DFT results

Compound  Symmetry  Case  Theory  Result
Co₃Sn₄  R3̄m, #166  lattice parameters set to Rh₃Sn₄ values  r2SCAN  density of states within about 0.2 eV of the Fermi energy 0.401 states/eV per atom; spin polarization near the Fermi level 11.26 %; highest spin moment of any atom 1.526 μ_B
Ta2Se3  P21/m  +1.5% biaxial strain in the (100) plane  HISS  density of states within about 0.2 eV of the Fermi energy 0.234 states/eV per atom; strain energy 5.677 meV/atom; ⟨σ∥⟩ (tension positive) 2.865 GPa
Nb5S2  I4/mmm  -  HSE06+D3(BJ)  density of states within about 0.2 eV of the Fermi energy 0.485 states/eV per atom; C11 306.4 GPa; C12 178.6 GPa; C13 104.8 GPa; C33 250.5 GPa; C44 -5.59 GPa
GaNTi₂ MAX phase  -  -0.8% strain applied along the [11̄00] axis  r2SCAN  density of states within about 0.2 eV of the Fermi energy 0.396 states/eV per atom; strain energy 0.746 meV/atom; uniaxial stress (tension positive) -2.370 GPa